Computed values

EuGaF5 [P21]; r2SCAN+U, with Eu²⁺ and U = 5 eV; position of the lowest empty 4f level by r2SCAN+U 15.0 eV; position of the highest filled 4f level by r2SCAN+U 4.1 eV
tetragonal LiNi<sub>2</sub>FeO<sub>4</sub> [I-4m2]; r2SCAN+U; volume 8.9 Å³/atom